DFT results

| compound | space group | system | method | remark | result | expt. |
|---|---|---|---|---|---|---|
| Nb₂Mo₂Co₃NiSi₄ | P1, #1 | - | r2SCAN meta-GGA | - | shear modulus 149 GPa; Young's modulus 372 GPa | - |
| Sn3SiO5 | Cc | - | r2SCAN meta-GGA | - | shear modulus 21 GPa; Young's modulus 52 GPa | - |
| HfV₂O₇ | C2, #5 | (111) face | r2SCAN meta-GGA | perhaps lowered by a distortion | surface energy 0.95 J/m2 | - |
| Ni₁₁Fe₂O₁₄ | P1̄, #2 | - | HSE06 hybrid DFT | - | formation energy -1.51 eV/atom | - |
| KBa7Bi3Te3 | R3 | neutral Te vacancy, Te-rich | r²SCAN+rVV10 | - | formation energy 4.63 eV | - |
| LaSc(BO₃)₂ | P1̄, #2 | - | r²SCAN, of the electrons alone, at long wavelengths | - | birefringence 0.106; refractive index 1.872 | - |
| Ba11BiCu6W6O36 | P1 | - | r²SCAN+U | - | shear modulus 51 GPa; Young's modulus 134 GPa | - |
| Ba₂Sr₃CaMg₂Si₄O₁₆ | P3m1, #156 | - | r²SCAN+rVV10 | - | magnetic moment 0.00 μB/atom | - |
| Ta₄Rh₃ | P6/mmm, #191 | - | r2SCAN meta-GGA | - | bulk modulus 254 GPa | - |
| CaHf₇O₁₅ | P1, #1 | - | HSE06 hybrid DFT | - | calculated least direct gap 5.86 eV; calculated band gap with spin-orbit coupling 5.83 eV | - |
| Ca₅CuO₆ | C2/m, #12 | - | r²SCAN+U+rVV10 | - | magnetic moment 0.00 μB/atom | - |
| Nd3AsTe3 | I4132 | - | r²SCAN+rVV10 | - | density 6.18 g/cm³; energy above competing phases 57 meV/atom | - |
| Ca₃N₄ | P1̄, #2 | - | HSE06 hybrid DFT | - | calculated band gap 1.24 eV | - |
| Y₃Ge₂Te | Pmmn, #59 | - | r2SCAN meta-GGA | - | shear modulus 39 GPa; Young's modulus 98 GPa | - |
| RbTaO₃ | Pm3̄m, #221 | - | r2SCAN meta-GGA | - | formation energy -2.84 eV/atom | - |
| AgInSe₂ | R3̄m, #166 | - | r²SCAN+rVV10 | - | bulk modulus 72 GPa | AgInSe2 (chalcopyrite, I-42d): bulk modulus = 42 GPa |